Computed values

1. Ru5RhPt2 (P3m1), (11-20) surface, 6.8 Å film: r²SCAN average nearest-neighbor distance 2.558 Å, z_max − z_min of the slab's atomic positions 5.315 Å, shortest interatomic distance 2.453 Å
2. monoclinic Si3CSn2 (Cm): MS1 DOS within ~0.2 eV of E_F 0.040 states/eV per atom